Computed values

We ran DD-PBE0 on HSE06 geometries on the C_i defect in diamond cubic elemental silicon (space group Fd-3m) (charge -1, spin 1/2, about Cs symmetry, nucleus: Si with 4 Si at 2.33 to 2.36 Å, 5.49 Å from the atom with the most spin, mean of 2 alike) and found that its Voronoi atomic spin population ρ is 0.009 electrons.